Calculated properties

Q: What does r²SCAN ΔSCF on HSE06 geometries give for an O atom (bonded to 2 Al at 1.77 Å and 1 Ga at 2.01 Å; 2.3 Å from the defect's centre; 0.9 Å into the amorphous Al2O3 from the interface at the Ga face (0001) of Al0.25Ga0.75N) at interstitial H (charge -1; 0.3 Å into the amorphous Al2O3 from the interface at the Ga face (0001) of Al0.25Ga0.75N) in a stack of Al$_{2}$O$_{3}$-on-Al$_{0.25}$Ga$_{0.75}$N heterostructure with (0001) substrate orientation (remark: atoms' shifts narrowly missed their lab check; one small model of the interface; the glass has partly ordered)?
A: The core-level O 1s binding-energy shift (relative to the same atom without the defect) is -1.07 eV.

Task: estimate the HSE06 on r²SCAN geometries result for a metal with a share of the trapped electrons at an O vacancy (charge 0) in amorphous In-Ga-Zn oxide (In:Ga:Zn = 4:2:3) (remark: such values missed their lab check; a learned potential made the glass; some sites may ionize in a larger cell).
Answer: size of the quadrupole coupling C_Q of ⁷¹Ga (mean over 11 sites where that is Ga) 18.4 MHz, size of the quadrupole coupling C_Q of ⁷¹Ga (lowest of 11 sites where that is Ga) 10.3 MHz, size of the quadrupole coupling C_Q of ⁷¹Ga (highest of 11 sites where that is Ga) 27.1 MHz and scatter (1σ) of the size of the quadrupole coupling C_Q of ⁷¹Ga (over 11 sites where that is Ga) 6.2 MHz

Q: What does r2SCAN meta-GGA give for a Ga atom (bonded to 5 O at 1.81 to 2.20 Å) in amorphous 5:1:3 indium-gallium-zinc oxide (no defects, quench #6) (remark: such values missed their lab check; a learned potential made the glass; the sign means little, as η is near 1)?
A: The quadrupole coupling C_Q of ⁷¹Ga is -22.7 MHz and the field-gradient asymmetry η is 0.91.

Q: What does DD-RSH-CAM give for barium replacing hafnium in monoclinic HfO$_{2}$ (remark: a charge may not be stable; a further charge may be stable)?
A: The highest stable charge is 3 e.